DFT results

r²SCAN gives AgIn$_{3}$Pd$_{4}$Sr$_{2}$ in P$\bar{4}$m2 a bandwidth of hyperbolic dispersion of 0.00 eV and an average interband contribution to Im(ε) in the 800–2500 nm range of 34.